First-principles data

1. InGaZnO4 in a low-density amorphous state at 4.75 g/cm³, O atom (bonded to 2 Ga and 1 Zn at 1.81 to 1.93 Å), pristine, quenched model 4: r2SCAN with semicore states (remark: such values missed their lab check; a learned potential made the glass) ¹⁷O C_Q 4.35 MHz
2. amorphous indium gallium oxide with an atomic In:Ga ratio of 1:1, O atom (neighbours Ga at 1.88 Å (which has 4 O), Ga at 1.93 Å (5 O), Ga at 1.98 Å (5 O)), pristine, quenched model 2: HSE06 ΔSCF on r2SCAN geometries (remark: not checked against measurements; a learned potential made the glass) ΔBE(O 1s) relative to the O mean in the defect-free film 0.62 eV
3. gaseous Co(O)H2⁻, triplet, anion of: dihydridooxocobalt: ωB97X-D3(BJ) (remark: a ground state's spin is unsure) interatomic distance d(Co-O) 1.617 Å, shortest centre–ligand Co–H bond distance 1.482 Å, longest Co–H distance from the central atom to a ligand 1.634 Å, H–Co–H valence angle 102 deg, smallest H–Co–O valence angle 103 deg, maximum H-Co-O angle 154 deg
4. TiN(111), with a full layer of O in the places of the next N, and H on one O in three, F atom (in F4S, which has no bond to the surface; bonded to S; accepting an H bond from O; one of 2 alike) of reacted SF6 (split into F4S (with no bond to the surface) and 2 × F (on Ti)), coverage 1.08 per nm²: PBEsol ΔSCF on r2SCAN+rVV10 geometries (remark: not checked against measurements; an idealized termination; other products may be lower; a charge-transfer final state, so the main line may lie higher) ΔBE(F 1s) vs. F bonded to S in SF6(g) (adsorbate-free surface work function Φ added) -5.82 eV
5. a 5-layer stack of MoS2 in AbA CaC AbA CaC AcA stacking, sites lettered from the bottom, anions in capitals: rev-vdW-DF2 (remark: not checked against measurements) electrostatic potential offset of layer 2 relative to layer 1 (averaged over each layer's atoms, layers labelled from the bottom) 70.1 mV, electrostatic potential offset of layer 3 relative to layer 2 (averaged over each layer's atoms, layers labelled from the bottom) -60.2 mV, electrostatic potential offset of layer 4 relative to layer 3 (averaged over each layer's atoms, layers labelled from the bottom) 60.0 mV, electrostatic potential offset of layer 5 relative to layer 4 (averaged over each layer's atoms, layers labelled from the bottom) -9.0 mV
6. gas-phase dissociation Al(O)Me → AlO + CH3: B2GP-PLYP-D3(BJ)//ωB97X-D3(BJ) (remark: not checked against measurements) bond dissociation energy (BDE) at 0 K 3.23 eV
7. 4H-carborundum, nearest-neighbor C(Si)–H(i) pair, 4H polytype, charge +1, Cs symmetry, local vibrational mode: the 4th highest of 6, in a phonon gap: r2SCAN (remark: its lab check passed, but had no case like this) ω_harm 663 1/cm, harmonic wavenumber with deuterium substituted for the hydrogen atom of the defect 650 1/cm, harmonic frequency with ¹³C substituted for ¹²C at the defect C atom 661 1/cm, ω_harm (one ¹²C → ¹³C, 1.09 Å from defect H) 650 1/cm
8. Hf(NH)Cl* → HfNCl* + H* on Hf/N-terminated HfN(100): r2SCAN+rVV10//rev-vdW-DF2 (remark: this method puts whole depositions too far uphill; the program warned about an electronic state) reaction energy with each species adsorbed separately 0.29 eV